Task: estimate the LDA result for In₃AlGa₂P₆ (Cm, monoclinic).
Answer: calculated bandgap energy 0.99 eV

Q: What does r²SCAN-L give for Hf₆N₅ (C2/m, monoclinic)?
A: The near-Fermi-level density of states (DOS, window half-width ≈ 0.4 eV) is 0.352 states/eV per atom.

Task: estimate the HSE06 result for the (100) surface of BaCaSb (P4/nmm) (4.9 Å film) (remark: doubtful: it includes the strain energy of another functional's geometry).
Answer: surface energy 0.33 J/m2

Task: estimate the PBEsol result for the (010) ordered K₀.₅Li₀.₅CuCl₂ surface (I222, orthorhombic) (11.0 Å slab).
Answer: calculated E_g (direct) 2.582 eV

Q: What does r2SCAN give for the (11-20) surface of LiCrSe2 (R-3m) (7.3 Å film)?
A: The surface energy is 0.83 J/m2.

Task: estimate the MS1 result for a Hf-on-Sc substitution (HfSc) in MgLaSc₂Pd₄ (R3̄m, rhombohedral) (1/8 substitution) (remark: doubtful: it includes the strain energy of another functional's geometry).
Answer: ΔE_sub 0.41 eV

Task: estimate the AM05 result for NaCl-type gallium(II) telluride.
Answer: near-Fermi-level density of states (DOS, window half-width ≈ 0.4 eV) 0.391 states/eV per atom

Q: What does r2SCAN give for the (110) surface of La3Pd (Cmcm) (7.3 Å film)?
A: The ⟨d_NN⟩ is 2.933 Å, the film thickness measured between the outermost atomic centers is 6.396 Å and the shortest interatomic distance d_min is 2.882 Å.

Q: What does HISS give for YAgS₂ (P3m1, trigonal)?
A: The calculated bandgap energy is 3.65 eV.

Q: What does GAM give for a Mn-on-Cd substitution (MnCd) in cadmium cyanamide (R3̄m, rhombohedral) (1/13 substitution)?
A: The net magnetic moment of the simulation cell (spin only) is 5 μ_B and the maximum local spin moment is 4.522 μ_B.

Q: What does AM05 give for a neutral Ta vacancy in Ti5TaAl2C4 (P-3m1) (48-atom cell)?
A: The near-Fermi-level density of states (DOS, window half-width ≈ 0.4 eV) is 0.304 states/eV per atom.

Task: estimate the r2SCAN result for the (100) ordered Ta₀.₅Nb₀.₅W₃ surface (Imm2, orthorhombic) (7.9 Å slab).
Answer: ⟨d_NN⟩ 2.607 Å, film thickness measured between the outermost atomic centers 6.466 Å and shortest interatomic distance d_min 2.492 Å

Task: estimate the r²SCAN+SOC result for a Pb-on-Nb substitution (PbNb) (5-fold site) in BaNb₄O₆ (P4/mmm, tetragonal) (1/16 substitution).
Answer: near-Fermi-level density of states (DOS, window half-width ≈ 0.4 eV) 0.216 states/eV per atom

Q: What does PBEsol give for the (101) FePt₄Zn surface (P4/mmm, tetragonal) (10.6 Å slab)?
A: The surface energy is 2.13 J/m2.

Q: What does r2SCAN give for the (110) Ti₃NSe surface (Cmcm, orthorhombic) (9.2 Å slab)?
A: The calculated bandgap energy is 0.00 eV.

Q: What does BEEF-vdW give for WMoSi4C6 (P3m1)?
A: The near-Fermi-level density of states (DOS, window half-width ≈ 0.4 eV) is 0.320 states/eV per atom.